rev-vdW-DF2 predicts that an ordered monolayer of the thiol C6H5F9S (R-SH → RS* + ½ H2, R = 1H,1H,2H,2H-perfluorohexyl) on bare Cu(100) substrate (molecules packed at 2.25 per nm², 1 to a cell) (remark: this kind of calculation missed its lab check; without the metal adatoms that real thiolates bind; such changes were mostly too negative) has a ΔΦ of -0.63 eV.

r2SCAN+rVV10 on rev-vdW-DF2 geometries predicts that an ordered monolayer of the aminosilane C12H29NSi (O-H* + R-SiMe2(NMe2) → O-SiMe2R* + HNMe2, R = octyl) on α-quartz SiO2(10-10) with 7.6 vicinal silanols per nm² (molecules packed at 2.55 per nm², 2 to a cell) (remark: this kind of calculation missed its lab check; such changes were mostly too negative) has a Φ$_{coated}$ − Φ$_{uncoated}$ (step in E$_{vac}$ at zero band bending) of -1.09 eV.

optB88-vdW on rev-vdW-DF2 geometries predicts that an ordered monolayer of the sulfonic acid C18H38O3S (R-SO3H → RSO3* + H*, R = octadecyl, H* on a surface anion) on bare tetragonal SrTiO3(001), TiO2-ended (molecules packed at 3.3 per nm², 1 to a cell) (remark: this kind of calculation missed its lab check; such changes were mostly too negative) has a Φ$_{coated}$ − Φ$_{uncoated}$ (step in E$_{vac}$ at zero band bending) of -1.16 eV.

optB88-vdW on rev-vdW-DF2 geometries gives an ordered monolayer of C6H6O (R-OH → RO* + H*, R = phenyl, H* on a surface anion) on unfunctionalized RuO$_2$(110) (molecules packed at 3.4 per nm², 2 to a cell) (remark: this kind of calculation missed its lab check; r2SCAN+rVV10's magnetism here may be an artefact; such changes were mostly too negative; noisy by about 0.05 eV; without spin, though the layer may be magnetic) a ΔΦ of -0.86 eV.

BEEF-vdW on rev-vdW-DF2 geometries gives an ordered monolayer of the sulfonic acid C8H18O3S (R-SO3H → RSO3* + H*, R = octyl, H* on a surface anion) on unfunctionalized GaN(10$\bar{1}$0) (molecules packed at 4.06 per nm², 2 to a cell) (remark: this kind of calculation missed its lab check; such changes were mostly too negative) a Φ$_{coated}$ − Φ$_{uncoated}$ (step in E$_{vac}$ at zero band bending) of -0.34 eV.

r2SCAN+rVV10 on rev-vdW-DF2 geometries predicts that an ordered monolayer of the carboxylic acid C11H5F17O2 (R-COOH → RCOO* + H*, R = 1H,1H,2H,2H-perfluorodecyl, H* on a surface anion) on pristine (10$\bar{1}$0) surface of wurtzite ZnO (molecules packed at 1.99 per nm², 1 to a cell) (remark: this kind of calculation missed its lab check; such changes were mostly too negative) has a Φ$_{coated}$ − Φ$_{uncoated}$ (step in E$_{vac}$ at zero band bending) of -0.31 eV.

r2SCAN+rVV10 on rev-vdW-DF2 geometries gives an ordered monolayer of the thiol C8H18S (R-SH → RS* + ½ H2, R = octyl) on unfunctionalized RuAl(110) (molecules packed at 3.19 per nm², 2 to a cell) (remark: this kind of calculation missed its lab check; r2SCAN+rVV10's magnetism here may be an artefact; such changes were mostly too negative) a ΔΦ of -1.07 eV.

BEEF-vdW on rev-vdW-DF2 geometries gives an ordered monolayer of C6H6O (R-OH → RO* + ½ H2, R = phenyl) on unfunctionalized NiAl(110) (molecules packed at 4.33 per nm², 2 to a cell) (remark: this kind of calculation missed its lab check; such changes were mostly too negative) a ΔΦ of -1.27 eV.

optB88-vdW on rev-vdW-DF2 geometries predicts that an ordered monolayer of the sulfonic acid C12H26O3S (R-SO3H → RSO3* + H*, R = dodecyl, H* on a surface anion) on unfunctionalized MgO(100) (molecules packed at 3.79 per nm², 1 to a cell) (remark: this kind of calculation missed its lab check; such changes were mostly too negative) has a Φ$_{coated}$ − Φ$_{uncoated}$ (step in E$_{vac}$ at zero band bending) of 0.82 eV.

r2SCAN+rVV10 on rev-vdW-DF2 geometries gives an ordered monolayer of the thiol C12H23F3S (R-SH → RS* + ½ H2, R = 12,12,12-trifluorododecyl) on bare Al(111) substrate (molecules packed at 4.15 per nm², 2 to a cell) (remark: this kind of calculation missed its lab check; such changes were mostly too negative; a thicker slab binds a little more weakly) a ΔΦ of 0.82 eV.

rev-vdW-DF2 gives an ordered monolayer of C6H6O (R-OH → RO* + H*, R = phenyl, H* on a surface anion) on uncoated hexagonal La$_2$O$_3$ (0001) (molecules packed at 3.74 per nm², 2 to a cell) (remark: this kind of calculation missed its lab check; such changes were mostly too negative; includes a rearrangement of the surface) a Φ$_{coated}$ − Φ$_{uncoated}$ (step in E$_{vac}$ at zero band bending) of -0.73 eV.

optB88-vdW on rev-vdW-DF2 geometries predicts that an ordered monolayer of the aminosilane C10H17NSi (O-H* + R-SiMe2(NMe2) → O-SiMe2R* + HNMe2, R = phenyl) on 4H-SiC(0001), with one OH on each top Si atom (2.44 molecules per nm², 1 per cell) (remark: this kind of calculation missed its lab check; on the hexagonally stacked one of this polytype's two terraces; such changes were mostly too negative; the uncoated slab has two close forms, which differ in work function) has a Φ$_{coated}$ − Φ$_{uncoated}$ (step in E$_{vac}$ at zero band bending) of -0.18 eV.

optB88-vdW on rev-vdW-DF2 geometries predicts that an ordered monolayer of the phosphonic acid C12H27O3P (R-PO(OH)2 → RPO3H* + ½ H2, R = dodecyl) on bare Ru(10-10) (3.49 molecules per nm², 2 per cell) (remark: this kind of calculation missed its lab check; such changes were mostly too negative; noisy by about 0.05 eV) has a ΔΦ of -1.24 eV.

BEEF-vdW on rev-vdW-DF2 geometries predicts that an ordered monolayer of the phosphonic acid C6H2F5O3P (R-PO(OH)2 → RPO3H* + H*, R = pentafluorophenyl, H* on a surface anion) on clean rutile SnO$_2$(110) slab (molecules packed at 2.33 per nm², 1 to a cell) (remark: this kind of calculation missed its lab check; sensitive to the slab's thickness; such changes were mostly too negative; protons moved, so the layer isn't quite the equation's product) has a Φ$_{coated}$ − Φ$_{uncoated}$ (step in E$_{vac}$ at zero band bending) of 0.08 eV.

BEEF-vdW on rev-vdW-DF2 geometries predicts that an ordered monolayer of the silanetriol C4H12O3Si (O-H* + R-Si(OH)3 → O-Si(OH)2R* + H2O, R = butyl) on hydroxylated m-HfO$_2$($\bar{1}$11) surface, 2.3 terminal OH groups and 2.3 bridging OH groups per nm² (molecules packed at 2.29 per nm², 1 to a cell) (remark: this kind of calculation missed its lab check; such changes were mostly too negative; the silanes aren't cross-linked; protons moved, so the layer isn't quite the equation's product; includes a rearrangement of the surface) has a Φ$_{coated}$ − Φ$_{uncoated}$ (step in E$_{vac}$ at zero band bending) of -1.26 eV.

BEEF-vdW on rev-vdW-DF2 geometries gives an ordered monolayer of the amine C10H6F17N (R-NH2 → RNH2*, R = 1H,1H,2H,2H-perfluorodecyl) on bare Ir(111) substrate (molecules packed at 3.14 per nm², 2 to a cell) (remark: this kind of calculation missed its lab check; such changes were mostly too negative) a ΔΦ of -1.60 eV.